Simulation summary

When BiAsTeSe2 [R3m] is calculated with r2SCAN+rVV10, the mean electron mass is 0.14 m_e.